Calculated properties

| Crystal | Space group | Functional | Unscreened plasma energy of free electrons [eV] | Lowest plasmon [eV] | Plasmonic quality −ε1/ε2 at 633 nm | Sunlight absorbed by an opaque piece [%] | Daylight through a 10 nm film [%] | Width of hyperbolic range [eV] |
|---|---|---|---|---|---|---|---|---|
| tetragonal InCu2Ca5 | I4/mcm | r²SCAN | 2.40 | 10.33 | 0.90 | 34 | 42 | 0.00 |